We ran OFR2 on Ca2MgPAs (Cmc2_1) (remark: doubtful: it includes the strain energy of another functional's geometry) and found that its E_form is -1.15 eV/atom.
We ran HSE06 on CaCo2B2N (I4/mmm) (remark: doubtful: it includes the strain energy of another functional's geometry) and found that its E_form is -0.44 eV/atom.
We ran r2SCAN on ordered CaAg2Sn1.5Ge0.5 (Amm2) and found that its E_form is -0.30 eV/atom.
When Hf2TeS3Cl4 (Cm) is calculated with MACE-MPA-0 (machine-learned potential) (remark: doubtful: it includes the strain energy of another functional's geometry), the E_form is -1.36 eV/atom.
When Ti3Cu4Al2 (P-3m1) is calculated with SevenNet-l3i5 (machine-learned potential), the E_form is -0.29 eV/atom.
When IrGeSe (P2_1) is calculated with rev-vdW-DF2 (remark: doubtful: it includes the strain energy of another functional's geometry), the E_form is -0.39 eV/atom.
We ran r2SCAN+D3(BJ)-ATM+SOC on TiTe2 (titanium ditelluride) (P6_3mc) and found that its E_form is -0.82 eV/atom. Measurements on TiTe2 (P-3m1) find a formation enthalpy of -50.9 kcal/mol.
When ordered Al0.125In0.875 (P-6m2) is calculated with PET-MAD-S 1.6 (machine-learned potential), the E_form is 0.09 eV/atom.
We ran r2SCAN+rVV10 on TaNiP (Pnma) and found that its E_form is -0.83 eV/atom.
When ordered LaPdAl1.5Ga0.5Ge (C2) is calculated with r2SCAN, the E_form is -0.78 eV/atom.
We ran r2SCAN+D3(BJ)-ATM on InSe3 (P1) and found that its E_form is -0.37 eV/atom.
When ordered Sr0.5Ca0.5InAlSe4 (P422) is calculated with HSE06, the E_form is -1.27 eV/atom.